We ran RPBE//r²SCAN+rVV10 on the reaction SiH2Cl* → SiHCl* + H* (decomposition of an adsorbed fragment; the group's H moves to a surface Si atom that is three or more bonds from its site, and its Si atom bonds to a surface Si atom that is two bonds from its site) at the two atoms of one dimer (Si-SiH2Cl and Si-Cl) on otherwise clean Si(001)-(2×1) with one subsurface Ge atom directly below the reaction site (2.36 nm² supercell) (remark: r2SCAN+rVV10 missed its lab check on barriers; a bare dimer is flat rather than buckled in some state; a lower path may exist; a spin crossing wasn't calculated; its electronic state is in doubt) and found that its activation energy is 1.19 eV and its backward reaction barrier is 1.47 eV.
We ran DFT-HSE06 on the Se$_{\mathrm{O}}$ defect in indium gallium zinc oxide [P2/m] (cation-ordered structure, O site coordinated by 1 Ga + 3 In, average distance 2.15 Å, total magnetic moment 0 μB for q = +6 and 1 μB for q = +5, metastable configuration for q = +6) (remark: it has rearranged away from the named sites; the same atoms are lower as another defect; a lower electronic state was found; one charge is never the lowest (negative U); an unsure charge correction; such values missed their lab check) and found that its lattice relaxation energy in charge state +6, starting from the relaxed structure of charge state +5 is 2.54 eV.
We ran LAK on r²SCAN geometries on an In atom (neighbours O at 2.11, 2.12, 2.14 and 2.16 Å; nearest metal Zn at 2.84 Å; 1.92 Å from the defect) with the most spin in its sphere at an O vacancy (charge +1; the missing O was bonded to 3 In and 1 Zn; nearest metals In at 1.9 Å, Zn at 2.2 Å, In at 2.3 Å, In at 2.4 Å and Ga at 3.3 Å) in a-In–Ga–Zn–O with cation ratio In:Ga:Zn = 2:1:1 (remark: not checked against measurements; a learned potential made the glass; the isotropic part lacks core polarization; this form is never the stable one in HSE06) and found that its isotropic hyperfine interaction with the indium-115 nucleus is 2962 MHz, its ¹¹⁵In hyperfine coupling tensor principal component (smallest in magnitude) is 2876 MHz, its A$_{mid}$(¹¹⁵In) (hyperfine principal value of intermediate magnitude) is 2885 MHz and its largest-magnitude principal value of the ¹¹⁵In hyperfine tensor is 3126 MHz.
When the [001] step on the (110) surface of elemental tantalum [Im$\bar{3}$m] (one atomic layer in height, derived from (310) without reconstruction, steps separated by terraces of width 4.6 Å) is calculated with DFT-PBEsol, the relaxation-induced lowering of the step energy E$_{step}$ per repeat unit along the edge is 231 meV, the excess broken bonds over the flat terrace per repeat unit of the step edge (bond length ≤ 3.41 Å) is 2, the step-edge repeat length is 3.28 Å and the step height is 2.32 Å.
We ran PBEsol ΔSCF on r²SCAN geometries on the N$_{\mathrm{i}}$ defect in beta-trisilicon tetranitride (charge -1, on the N site with 3 Si at 1.73 to 1.74 Å, atom: N with 1 N at 1.54 Å and 3 Si at 1.70 to 2.15 Å, part of the defect) (remark: such values missed their lab check) and found that its N 1s XPS chemical shift vs. the mean of all nitrogen sites in the defect-free crystal is -0.71 eV.
When vacancy-compensated Y-doped Pca2₁ HfO$_2$, Y on 6.25% of cation sites and vacancies on 1.56% of O sites (film orientation (001), biaxial strain -2%, alloy model: one Hf$_{30}$Y$_2$O$_{63}$ SQS, domain state: single, tensor axes: 1 = long axis, 3 = P direction from the fluorite reference) is calculated with DFT (LDA) (remark: not checked against measurements), the elastic stiffness C$_{44}$ is 92 GPa, the elastic stiffness C$_{55}$ is 97 GPa and the elastic stiffness C$_{66}$ is 141 GPa.
We ran B2GP-PLYP-D3(BJ)//ωB97X-D3(BJ) on dissociative electron ionisation of isolated ZrF$_3$(OH) (products: ZrF$_3$, OH⁺, 2 e⁻) (remark: not checked against measurements) and found that its thermodynamic threshold (T = 0 K) is 18.49 eV.
We ran RPBE//r²SCAN+rVV10 on the etch reaction MgF2(s) + 2 CO(g) → MgF2(CO)2(g) of bulk MgF2 [P42/mnm] (remark: only r2SCAN+rVV10 has a lab check's verdict) and found that its total reaction energy per atom removed is 2.44 eV.
When the gas-phase reaction AlMe2(OH) → AlMe2 + OH is calculated with a collision-limit estimate on CCSD(T)//PBE0-D3(BJ) (remark: not checked against measurements), the log10 of the upper-bound first-order rate constant (s⁻¹) in the high-pressure limit at 200 °C is -43.0, the log10 of the upper-bound first-order rate constant (s⁻¹) in the high-pressure limit at 300 °C is -32.5 and the log10 of the upper-bound first-order rate constant (s⁻¹) in the high-pressure limit at 400 °C is -25.1.
When the Va$_{\mathrm{In}}$ defect in zinc-blende indium monophosphide [F$\bar{4}$3m] (overall spin moment 1 μB when the defect charge is 0, 2 μB when it is -1, metastable arrangement when it is 0) is calculated with DD-r²SCAN (remark: the same atoms are lower as another defect; may be a broken-symmetry spin state; the spin is unsure; from an extrapolated curve; such barriers missed their lab check, and real ones can be far lower), the classical hole capture barrier at charge -1 from the configuration coordinate diagram is 0.01 eV and the non-radiative hole-capture barrier by Marcus theory, starting from charge state -1 is 0.01 eV.
When t-phase ZrO$_2$ (space group P42/nmc) with 18.8 cation% Si (σ = 0, single SQS configuration, Zr$_{26}$Si$_6$O$_{64}$) is calculated with DFT-HSE06 (remark: the same calculation in r2SCAN+rVV10 missed its lab check; the tetragonal cell is distorted, and is tetragonal only on average), the orientationally averaged static dielectric constant, clamped cell is 22.8, the lowest principal clamped static permittivity ε^S is 19.4, the second-largest principal static permittivity at constant strain is 22.0 and the highest principal static relative permittivity at constant strain is 27.1.
We ran optB88-vdW//r²SCAN+rVV10 on the reaction [CH3S]* + Ru(tmm)(CO)3 → [CH3S]Ru(tmm)(CO)2* + CO (Ru(tmm)(CO)3 = tricarbonyl(trimethylenemethane)ruthenium) at a full inhibitor layer of methanethiol (bound by MeSH → CH3S* + ½ H2; 6.1 per nm²) on bare copper(111) (surface cell area 1.48 nm²) (remark: not checked against measurements) and found that its final-state energy with products adsorbed, relative to reactants at infinite separation is 0.76 eV and its E(separated products) − E(separated reactants) is 0.81 eV.
We ran r²SCAN + Boltzmann transport on fcc iridium [Fm$\bar{3}$m] and found that its λ$_{mfp}$ at 295 K, from ρλ/ρ$_e$-ph is 8.01 nm and its electronic mean free path at 295 K, weighted by contribution to the current is 8.63 nm.
We ran DFT (LDA) on an α-In2Se3-type monolayer of Ga2S3 at the transition state of uniform reversal with its dipole opposite to the polar form's (the polar form is taken with its fourfold metal below and sixfold above, in an applied vertical field D/ε0, positive upward, atoms held fixed) (remark: not checked against measurements) and found that its relative energy at 2 V/nm (polar phase at the same field taken as zero) is 109.71 meV per 5-atom cell.
When the reaction Ru(acac)2(CO)2* → Ru(acac)(CO)2* + acac* on Ru(0001) precovered with 5.7 NH per nm² (1.59 nm² cell, acac: acetylacetonate) is calculated with r²SCAN+rVV10//rev-vdW-DF2 (remark: the same calculation in rev-vdW-DF2 missed its lab check on clean surfaces' barriers; DFT didn't follow the whole path; the clean surface's value is doubtful), the TS energy shift, covered minus clean surface, gas-referenced is 0.94 eV.
We ran r²SCAN+rVV10 on ZnEt2 adsorbed on amorphous Al2O3 with 7.2 OH per nm² (molecularly adsorbed at 0.45 per nm²) (remark: not checked against measurements; one small patch, and a learned potential made the glass; the surface is metastable, as it has a lower form; at best metastable, as a reacted form is lower in r2SCAN+rVV10) and found that its adsorbate binding energy E$_b$ (more negative = stronger binding) is -1.10 eV.